Calculated properties

crystal	symmetry	functional	result
monoclinic Pd$_{6}$Au$_{3}$Sb	P2$_{1}$/m	r2SCAN	total DOS at the Fermi energy calculated with SOC 0.36 per eV per atom
rhombohedral Ta$_{7}$W	R$\bar{3}$m	r2SCAN	average Bader volume of Ta 17.4 Å^3; average Bader volume of W 19.9 Å^3